Crystal	Symmetry	Theory	Result
Tl2PaPuSe4	P2/m, #10	r2SCAN+rVV10	formation energy -1.3 eV per atom
C16H13NO2	P-1, #2	r2SCAN+rVV10	mean Bader basin volume (C) 9.7 Å³; mean Bader basin volume (H) 6.4 Å³; mean Bader basin volume (O) 14.8 Å³; mean Bader basin volume (N) 16.4 Å³
Sr2CaLaPt	P4/mmm, #123	DFT (r2SCAN)	states at Fermi level with spin-orbit coupling 0.67 per eV per atom
SrRhIrSn2	P4/nmm, #129	DFT (r2SCAN)	mean Bader basin volume (Sr) 18.6 Å³; mean Bader basin volume (Rh) 22.8 Å³; mean Bader basin volume (Ir) 28.0 Å³; mean Bader basin volume (Sn) 20.9 Å³